CaPd2Au3 (space group No. 191) was studied in r2SCAN, where its Ca-3d N(E_F) per eV per Ca atom equals 0.12, its Pd-4d N(E_F) per eV per Pd atom equals 0.17 and its Au-5d N(E_F) per eV per Au atom equals 0.077.